Computed values

crystal  space group  functional  wavenumber of the lowest-lying optical phonon at the Brillouin zone centre (negative if imaginary) [cm⁻¹]
Mg2Ge2P3Sb  C2  r2SCAN  85.56